Compound & Space group & Method & B0 [GPa] \\
\hline
YCa2SbO6 & R3 & SevenNet-0 (machine-learned potential) & 128 \\
Mg2Zn5S7 & R3m & MACE-MPA-0 (machine-learned potential) & 66 \\
BaLaNi2As2 & P-3m1 & HSE06 & 81 \\
RaPbTeO6 & P312 & PBEsol & 79 \\